KCrP2Se7 (space group C2) | r2SCAN | ΔE$_f$: -0.53 eV per atom
Ba$_2$NbO$_6$Pr (space group R-3, rhombohedral) | r2SCAN | ΔE$_f$: -3.27 eV per atom